First-principles data

compound	case	theory	remark	result
a shorted capacitor of polar (Pca21) Hf0.5Zr0.5O2 (001) between Ti-ended TiN(111) electrodes	8 cation planes thick, ordered alloy, rock-salt TiN strained to fit the film, abrupt single-domain model, polarization counted from cubic fluorite, with Ru in place of the metal of the electrode's first plane at its top interface, at the bottom electrode	TASK on r²SCAN+rVV10 geometries	the same calculation in r2SCAN+rVV10 missed its lab check; includes any change in the interface's bonding	ferroelectric modulation of the electron barrier height (polarisation away from minus towards the electrode) 0.94 eV
decomposition Mo((CH$_{3}$)$_{3}$CN)2(N(CH$_{3}$)$_{2}$)2(a) → Mo((CH$_{3}$)$_{3}$CN)(N(CH$_{3}$)$_{2}$)2(a) + (CH$_{3}$)$_{3}$CN(a) on pre-covered Mo(110), 5.7 CH$_{3}$ nm⁻²	slab cell with a surface area of 1.75 nm²	r²SCAN+rVV10//rev-vdW-DF2	the same calculation in rev-vdW-DF2 missed its lab check on clean surfaces' barriers; getting through the layer probably has a higher barrier; it binds differently on the clean surface	change in apparent activation energy relative to the clean surface, both measured from the gas phase 4.27 eV